Simulation summary

When Cu2CdGeTe3S (space group Cm) is calculated with r2SCAN+rVV10, the average volume per atom is 25.8 A^3/atom.